First-principles data

1. Hf2TiSiO8 (space group I-4m2), point defect Sb(Ti), 1 in 4: AM05 theoretical maximum gap around the Fermi energy 2.496 eV, theoretical ε(lowest unoccupied) − ε(highest occupied) 0.292 eV
2. Be8PO7 (space group Cm), far pair: TPSS (remark: doubtful: the run may have ended in a false, metastable or unconverged electronic or spin state) theoretical maximum gap around the Fermi energy 3.905 eV, theoretical ε(lowest unoccupied) − ε(highest occupied) 0.000 eV